Simulation summary

compound  space group  theory  remark  E_f [eV per atom]  lab value
Al4NP2Sb  #156  r2SCAN+rVV10  doubtful: it includes the strain energy of another functional's geometry  -0.5  -
SnZr2S3Se3  R3  r2SCAN+D3(BJ)  -  -1.3  -
CrMnPt6  #123  DFT (LDA)  doubtful: it includes the strain energy of another functional's geometry  -0.2  -
HfTi3N2  #99  DFT-PBEsol  -  -1.3  -
Ta2O5  #139  TPSS  -  -2.7  Ta2O5 (phase not stated): formation enthalpy = -486 kcal/mol (298 K)
NiAs-type ZrTe  -  DFT-r2SCAN  -  -1.0  -
Sr2ZnH6  P-3m1  DFT-r2SCAN  -  -0.4  -
Ga5Al3NSb7  #25  DFT-r2SCAN  -  -0.1  -
KTaF6  #132  DFT-PBEsol  -  -3.3  -
CuSbF6  #163  rev-vdW-DF2  -  -2.1  -
MnGe3S2Te2  #166  DFT-HSE06  doubtful: it includes the strain energy of another functional's geometry  -0.3  -
Hf4CP  #109  DFT-PBEsol  -  -0.7  -